ZrPd3 [I4/mmm], neutral Vac_Pd center (site 2 of 2), supercell of 32 atoms, under zirconium-rich conditions / MS0 (remark: doubtful: it includes the strain energy of another functional's geometry) / formation enthalpy: 1.17 eV